Task: estimate the r2SCAN+U result for KCr2F6 in I212121.
Answer: calculated direct band gap 0.32 eV

Q: What does r2SCAN+rVV10 give for HgBaSi in P6_3/mmc?
A: The formation enthalpy is -0.51 eV atom⁻¹.

Q: What does an optimally tuned hybrid (PBE-based, with a spin-orbit correction) give for Nb4O5I10 in C2?
A: The calculated smallest vertical gap minus fundamental gap at the optimally tuned hybrid level is 0.01 eV.

Q: What does DFT-r2SCAN give for NaSiO5As in C2/c?
A: The formation enthalpy is -2.07 eV atom⁻¹.

Q: What does r2SCAN+rVV10 give for Cr2O3Cl3 in Cc?
A: The calculated energy gap is 1.75 eV.

Q: What does r2SCAN+U give for CoNi2Na3O6 in C2/m?
A: The volume is 9.8 Å³ per atom.

Task: estimate the r2SCAN+rVV10 result for Gd2S3 in I-42d.
Answer: maximum local magnetic moment 6.97 μB, saturation magnetic polarisation J_s 0.00 T and energy of the lowest non-ferromagnetic order relative to the ferromagnetic state -4 meV per magnetic atom

Task: estimate the DFT-HSE06 result for Ti3N3IBr2 in Pmmn.
Answer: calculated direct band gap 1.38 eV